First-principles data

BiNaCs2Cl6 (Fm-3m)
functional: r2SCANh
energy of formation: -1.88 eV per atom